Calculated properties

formula; space group; system; theory; remark; result
hcp Al; P6_3/mmc, #194; substitutional germanium impurity (Ge_Al), 3.12% Ge; optB88-vdW; -; DOS near EF (about ±0.4 eV) 0.412 states/eV per atom
CrHfAs2; P-3m1; Zr substituting for Hf, 1 in 8; GGA-PBEsol; -; "DOS near EF (about ±0.4 eV) 0.484 states/eV per atom; total magnetization of the cell 0.000 μB; maximum local spin moment 2.577 μB"
Nb3WPt2Al6; R3m, #160; -; revTPSS; -; DOS near EF (about ±0.4 eV) 0.404 states/eV per atom
Ca2Au3Zn6; P-62m, #189; -; vdW-DF3-opt1; doubtful; DOS near EF (about ±0.4 eV) 0.379 states/eV per atom
Ca2AgCu4Ga3; C222, #21; cadmium atom occupying a gallium lattice site (Cd_Ga) (5-fold site), 1 in 9; GGA-PBEsol; -; DOS near EF (about ±0.4 eV) 0.434 states/eV per atom
Ca6Mg5Al; C2/m; -; rev-vdW-DF2; -; DOS near EF (about ±0.4 eV) 0.751 states/eV per atom
Sc4SeS3; Cmmm, #65; neutral antisite sulfur on the selenium sublattice (S_Se), 32-atom cell; HSE06; -; DOS near EF (about ±0.4 eV) 0.398 states/eV per atom
Pd4Cu5; Immm, #71; neutral antisite copper on the palladium sublattice (Cu_Pd), 27-atom cell; r2SCAN+D3(BJ); -; DOS near EF (about ±0.4 eV) 0.439 states/eV per atom
LaFeAl4; Pmma, #51; cadmium atom occupying an aluminum lattice site (Cd_Al) (next to 6 Al, 2 Fe and 4 La), 1 in 16; r2SCAN+SOC; -; DOS near EF (about ±0.4 eV) 0.599 states/eV per atom
Ti3Nb3Ir2; R32, #155; neutral antisite iridium on the titanium sublattice (Ir_Ti), 32-atom cell; HSE06; -; DOS near EF (about ±0.4 eV) 0.569 states/eV per atom
La2Pt4AgGa3; P-4m2; -; mBEEF; -; DOS near EF (about ±0.4 eV) 0.493 states/eV per atom
Mg3Zr2Ga3; Pmmm; neutral Zr vacancy, 32-atom cell; BLYP; -; DOS near EF (about ±0.4 eV) 0.379 states/eV per atom